{"formula": "Au8Ag", "case": "(110) surface slab, roughly 12 Å in thickness, a {100} face of the cubic parent, outermost gold substituted with platinum", "xc": "hybrid DFT (HSE06)", "E_vac − EF [eV]": 5.8}
{"formula": "CaMg6Cu6", "sg": "P6/mmm", "case": "neutral Ca-on-Mg antisite (14-fold site), 39-atom cell, from the pure elements", "xc": "hybrid DFT (HSE06)", "remark": "doubtful: it includes the strain energy of another functional's geometry", "E_form [eV]": 0.5}
{"formula": "W2Si(010) slab", "sg": "Fddd", "case": "film 8.4 angstroms in thickness", "xc": "hybrid DFT (HSE06)", "density of electronic states g(E) within roughly 0.2 eV on either side of the Fermi level [states/eV per atom]": 0.522}
{"formula": "InGaAl4P6", "sg": "P3m1", "xc": "DFT (r2SCAN)", "cell length a [Å]": 3.919, "cell length c [Å]": 19.24}
{"formula": "Ni6Cu5Al(001) slab", "sg": "Immm", "case": "film 10.7 angstroms in thickness", "xc": "DFT (r2SCAN)", "E_vac − EF [eV]": 4.8}
{"formula": "YMn2Si(11-20) slab", "sg": "R3m", "case": "film 7.7 angstroms in thickness", "xc": "DFT (r2SCAN)", "remark": "doubtful", "E_vac − EF [eV]": 4.0}
{"formula": "ScPd6Sb", "sg": "P4/mmm", "case": "neutral Sb antisite on the Sc site (Sb(Sc)), simulation box of 32 atoms", "xc": "r2SCAN+D3(BJ)-ATM", "density of electronic states g(E) within roughly 0.4 eV on either side of the Fermi level [states/eV per atom]": 0.397}
{"formula": "Tl2Pd3Se4", "sg": "Fmmm", "case": "(110) surface, 10.8 Å film", "xc": "DFT (LDA)", "conduction band minimum below the vacuum level [eV]": 5.0}
{"formula": "VNi3Se4", "sg": "P-43m", "case": "neutral Se vacancy (Vac(Se)), simulation box of 32 atoms", "xc": "OFR2", "density of electronic states g(E) within roughly 0.4 eV on either side of the Fermi level [states/eV per atom]": 0.792}
{"formula": "RhZn2Ga", "sg": "P4/mmm", "case": "substitutional Ag on the Rh site (Ag(Rh)), 1 out of 8", "xc": "DFT (r2SCAN)", "density of electronic states g(E) within roughly 0.4 eV on either side of the Fermi level [states/eV per atom]": 0.318}
{"formula": "ScCo4Sn2Ge4(100) slab", "sg": "I-42m", "case": "film 9.7 angstroms in thickness", "xc": "hybrid DFT (HSE06)", "remark": "doubtful: it includes the strain energy of another functional's geometry", "specific surface energy [J/m²]": 1.6}
{"formula": "Y2PdGa(110) slab", "sg": "P4/mmm", "case": "film 7.4 angstroms in thickness", "xc": "DFT (r2SCAN)", "calculated band gap [eV]": 0.0}
{"formula": "ordered Cd0.2Zn0.8Se0.4Te0.6", "sg": "R3m", "xc": "PET-OMat-S (machine-learned potential)", "remark": "without LO-TO splitting", "highest phonon wavenumber at q = 0 (without LO–TO splitting) [1/cm]": 212}
{"formula": "Cr2Pd2AgAu3", "sg": "Fmmm", "xc": "DFT (LDA)", "remark": "doubtful: it includes the strain energy of another functional's geometry", "enthalpy of formation [eV/atom]": 0.1}
{"formula": "Ba3FeSb2O6", "sg": "P-3m1", "xc": "DFT (r2SCAN)", "remark": "not the ground state", "cell length a [Å]": 5.834, "cell length c [Å]": 6.951}
{"formula": "V3GaC", "sg": "Cmcm", "xc": "DFT (PBEsol)", "volume per atom [Å3/atom]": 12}
{"formula": "SrGeN2", "sg": "I-42d", "case": "neutral Sr vacancy (V(Sr)), simulation box of 32 atoms", "xc": "DFT (PBEsol)", "remark": "doubtful: the moment doesn't fit the electron count, so bands are partly filled on this k-mesh", "M_tot per cell [Bohr magnetons]": 1.333, "largest atomic spin magnetic moment [Bohr magnetons]": 0.077}
{"formula": "SrYAgSe3", "sg": "C2/m", "case": "neutral Se vacancy (next to 2 Sr and 3 Y), 36-atom cell, from the pure elements", "xc": "DFT (PBEsol)", "remark": "doubtful: it relaxed to a cell whose proportions differ from the given one's by over 8%", "E_form [eV]": 3.2}
{"formula": "RuNi(11-20) slab", "sg": "P3m1", "case": "film 5.2 angstroms in thickness", "xc": "DFT (PBEsol)", "magnetic moment [μB per atom]": 0.3}
{"formula": "PdCuAgAu5", "sg": "C2/c", "xc": "EAM (force field)", "transverse sound velocity vt of the polycrystalline aggregate [km s⁻¹]": 1.469, "Debye temperature from elastic wave velocities [K]": 196.3}
{"formula": "MnFeIr6", "sg": "P4/mmm", "xc": "DFT (PBEsol)", "density of electronic states g(E) within roughly 0.4 eV on either side of the Fermi level [states/eV per atom]": 1.160, "spin polarization near the Fermi level [%]": 13.09, "largest atomic spin magnetic moment [Bohr magnetons]": 2.370, "M_orb for the most magnetic atomic species [Bohr magnetons]": 0.125}
{"formula": "K2NaAg3C6N6", "sg": "P-31m", "case": "neutral Ag interstitial, 54-atom cell, from the pure elements", "xc": "PET-OMAD-S (machine-learned potential)", "E_form [eV]": 0.8}
{"formula": "double perovskite Sr2AlTaO6", "sg": "Fm-3m", "case": "substitutional Au on the Ta site (Au(Ta)), 1 out of 4", "xc": "DFT (r2SCAN)", "calculated HOMO-LUMO gap [eV]": 2.005}
{"formula": "TaMnRuGa", "sg": "F-43m", "case": "neutral Ta vacancy (V(Ta)), simulation box of 32 atoms", "xc": "PBEsol+DMFT", "largest long-lived d-shell local moment in the paramagnetic state [Bohr magnetons]": 3.314, "max. d-shell μ_inst [Bohr magnetons]": 3.520}
{"formula": "Cu6Zn(10-11) slab", "sg": "R-3", "case": "film 12.7 angstroms in thickness", "xc": "WC", "density of electronic states g(E) within roughly 0.2 eV on either side of the Fermi level [states/eV per atom]": 0.311}
{"formula": "SrAl2S4", "sg": "Cccm", "case": "neutral Sr antisite on the Al site (Sr(Al)), vs. pure elements, 28 atoms/cell", "xc": "SOGGA", "remark": "doubtful: it includes the strain energy of another functional's geometry", "E_form [eV]": 0.9}
{"formula": "IrSbS", "sg": "Pca21", "case": "(100) surface, 12.1 Å film", "xc": "DFT (r2SCAN)", "ionization potential [eV]": 5.1}
{"formula": "Sc2GaSn3", "case": "(001) surface slab, thickness ≈ 8 Å, indices referred to the ordered cell", "xc": "DFT (LDA)", "E_vac − EF [eV]": 4.5}
{"formula": "Ca6LaTe8", "sg": "I4/mmm", "case": "neutral Te self-interstitial (Te(i)), vs. pure elements, 30 atoms/cell", "xc": "r2SCAN+SOC", "remark": "doubtful: it includes the strain energy of another functional's geometry", "E_form [eV]": 0.7}
{"formula": "CaAg4Zn2", "sg": "I4/mmm", "xc": "PET-OMat-S (machine-learned potential)", "Voigt–Reuss–Hill shear modulus [GPa]": 11.01, "Hill Young's modulus EH [GPa]": 31.37, "elastic stiffness c11 [GPa]": 80.58, "elastic stiffness c12 [GPa]": 76.97, "elastic stiffness c13 [GPa]": 48.26, "elastic stiffness c33 [GPa]": 122.2}
{"formula": "perovskite LiNiH3", "case": "neutral Ni vacancy (V(Ni)), simulation box of 40 atoms", "xc": "r2SCAN+rVV10", "density of electronic states g(E) within roughly 0.4 eV on either side of the Fermi level [states/eV per atom]": 0.133}
{"formula": "WFe5Al4(101) slab", "sg": "P4/mmm", "case": "film 11.3 angstroms in thickness", "xc": "BEEF-vdW", "density of electronic states g(E) within roughly 0.2 eV on either side of the Fermi level [states/eV per atom]": 0.836, "spin polarization near the Fermi level [%]": -30.58, "largest atomic spin magnetic moment [Bohr magnetons]": 2.666}